First-principles data

- the gas-phase protolysis RuCp2 + N2H4 → Ru(NH2NH)Cp + CpH: transition-state theory with Eckart tunneling on PW6B95-D3(BJ)//ωB97X-D3(BJ) (remark: the same calculation in ωB97M-V missed its lab check on rates; part of the path wasn't followed, so the barrier may be higher) log10 of the high-pressure-limit rate constant (cm³ molecule⁻¹ s⁻¹) at 100 °C -42.2, log10 of the high-pressure-limit rate constant (cm³ molecule⁻¹ s⁻¹) at 200 °C -36.2, log10 of the high-pressure-limit rate constant (cm³ molecule⁻¹ s⁻¹) at 300 °C -32.2, log10 of the high-pressure-limit rate constant (cm³ molecule⁻¹ s⁻¹) at 400 °C -29.4